r²SCAN predicts that Li4UO5 (I4/m) has a mean atomic volume of 10 Å³/atom. r²SCAN predicts that ZnSc2O (R-3m) has a density of electronic states g(E) within roughly 0.2 eV on either side of the Fermi level of 0.541 states/eV per atom, an avg. Fermi velocity v_F of 3.903 10⁵ m/s, a shear modulus (VRH average) of 68.91 GPa, an isotropic Young's modulus in the Voigt–Reuss–Hill (VRH) scheme of 170.9 GPa, an elastic stiffness constant C11 of 206.1 GPa and an elastic stiffness constant C12 of 55.97 GPa.